Formula, Symmetry, Case, Method, Remark, Result
tetragonal Ti3Co5B2, "P4/mbm, No. 127", "neutral point defect Co(B), supercell size: 40 atoms, reference: pure elements", HSE, doubtful: it includes the strain energy of another functional's geometry, E_f 2.4 eV
rhombohedral Ti2Pt3Zn2, "R-3m, No. 166", "point defect Ga(Zn), 1 out of 8", r²SCAN, -, average DOS within approximately ±0.4 eV of the Fermi level 0.530 states/eV per atom
(010)-oriented monoclinic Cu2HgGeSTe3 surface, "Cm, No. 8", 12.7 Å slab, SCAN+rVV10, doubtful: it includes the strain energy of another functional's geometry, surface formation energy 0.5 J m⁻²
(110)-oriented orthorhombic nickel monogermanide surface, -, 7.2 Å slab, GGA-PBEsol, -, average nearest-neighbour interatomic distance 2.286 Å; separation of the film's two opposite outermost atomic planes 6.432 Å; shortest interatomic distance 2.245 Å
hexagonal LaPtAs, "P-6m2, No. 187", "point defect Hf(La), 1 out of 12", r²SCAN, -, lattice parameter a 4.347 Å; c-axis length 4.055 Å; average distance from the impurity site to the 12 nearest atoms 3.061 Å; ΔV_atom/V_atom -1.926 %
trigonal Ti6N2O, "P-31m, No. 162", -, r2SCAN+D3(BJ)-ATM, -, average DOS within approximately ±0.2 eV of the Fermi level 0.738 states/eV per atom
LiBeAs, P63mc, "(11-20) surface, 7.7 Å film", EV93, -, ionization potential (IP) 3.6 eV
hexagonal CoNi, "P-6m2, No. 187", -, MEAM (force field), -, mean atomic volume 11 A^3/atom
rhombohedral RbPt2Se3, "R-3m, No. 166", -, HSE, -, lattice parameter a 7.417 Å; c-axis length 20.79 Å; ρ 7.166 g/cm^3; average nearest-neighbour interatomic distance 2.633 Å; mean separation ⟨d⟩ between selenium and its 3 closest neighbors 2.469 Å
cubic WN2 (tungsten dinitride), "Fd-3m, No. 227", "point defect P(N), 1 out of 16", LC-ωPBE, -, computed widest DOS gap near the Fermi level EF 4.564 eV; computed occupied-unoccupied gap 4.564 eV
V2Rh3Pt, Cmmm, -, GGA-PBEsol, doubtful: it relaxed to a cell whose proportions differ from the given one's by over 8%, computed electronic band gap 0.0 eV
tetragonal Sc5SnBi4, "I4/m, No. 87", -, HISS, -, computed electronic band gap 0.0 eV
orthorhombic CaMg2MnSe4, "Fmmm, No. 69", "neutral point defect V(Ca), supercell of 32 atoms", DFT-LDA, -, net spin magnetization integrated over the cell 0.000 Bohr magnetons; highest spin moment of any atom 4.543 Bohr magnetons
rhombohedral ScHCl, "R-3m, No. 166", "point defect Bi(Sc), 1 out of 8", r²SCAN, -, average DOS within approximately ±0.4 eV of the Fermi level 0.161 states/eV per atom
(001)-oriented tetragonal Nb2Mo surface, "I4/mmm, No. 139", 9.7 Å slab, DFT-LDA, doubtful: it includes the strain energy of another functional's geometry, surface formation energy 3.0 J m⁻²
(110)-oriented tetragonal Nb5Se4 surface, "I4/m, No. 87", 13.9 Å slab, HSE, -, average DOS within approximately ±0.2 eV of the Fermi level 0.319 states/eV per atom
orthorhombic CdHg3Se4, "Pmn2_1, No. 31", "point defect P(Se) (site 1 of 3), 1 out of 16", r²SCAN, -, computed occupied-unoccupied gap 0.000 eV
cubic HfIr2Zn, "Fm-3m, No. 225", "point defect Al(Zn), 1 out of 8", r2SCAN+SOC, doubtful, average DOS within approximately ±0.4 eV of the Fermi level 0.365 states/eV per atom
NbW3Mo6, P21/m, "(100) surface, 14.9 Å film", r²SCAN, -, average nearest-neighbour interatomic distance 2.660 Å; separation of the film's two opposite outermost atomic planes 13.94 Å; shortest interatomic distance 2.536 Å
TaMoB, Cmcm, -, r²SCAN, -, average DOS within approximately ±0.2 eV of the Fermi level 0.326 states/eV per atom
(010)-oriented monoclinic Pb2SeTe surface, "C2/m, No. 12", 17.8 Å slab, r²SCAN, -, electron affinity χ 3.8 eV
orthorhombic La3As2S, "Immm, No. 71", -, GAM, -, formation enthalpy -1.3 eV per atom
orthorhombic Zn3Se2Te, "C222, No. 21", "neutral point defect V(Se) (site 1 of 3), supercell size: 24 atoms, reference: pure elements", r2SCAN+SOC, doubtful: it includes the strain energy of another functional's geometry, E_f 3.8 eV
Pt2NiPdS8, P-1, -, r2SCAN+D3(BJ), -, mean separation ⟨d⟩ between palladium and its 6 closest neighbors 2.388 Å
LaIrAl, Pnma, "(010) surface, 4.2 Å film", r2SCAN+SOC, -, average DOS within approximately ±0.2 eV of the Fermi level 0.551 states/eV per atom
Fr2PdBr6, Fm-3m, -, GGA-PBEsol, -, G_VRH 5.86 GPa; E_Hill 14.83 GPa; elastic stiffness constant C11 16.34 GPa; elastic stiffness constant C12 7.67 GPa; elastic stiffness constant C44 7.16 GPa
(11-20)-oriented trigonal In2Al2PAs3 surface, "P3m1, No. 156", 4.1 Å slab, r²SCAN, -, electron affinity χ 3.6 eV
(100)-oriented orthorhombic Ag2SnS2Se surface, "Cmc2_1, No. 36", 12.2 Å slab, r2SCAN+D3(BJ), -, electron affinity χ 4.4 eV
monoclinic Ag3O4 (trisilver tetroxide), "P2_1/c, No. 14", -, r²SCAN, doubtful: two programs disagree under PBEsol, formation enthalpy -0.1 eV per atom
LaCo2Zn5, Immm, "(010) surface, 7.2 Å film", SevenNet-l3i5 (machine-learned potential), -, surface formation energy 0.9 J m⁻²
tetragonal Yb2H2BrCl, "P4mm, No. 99", -, mBEEF, -, mean atomic volume 19 A^3/atom
MnAl12, Im-3, "Cr substituting for Al, 1 in 24", r²SCAN, "doubtful: the cells may be in different spin or electronic states, so their differences needn't come from the stated change", average DOS within approximately ±0.4 eV of the Fermi level 0.344 states/eV per atom; net spin magnetization integrated over the cell 3.664 Bohr magnetons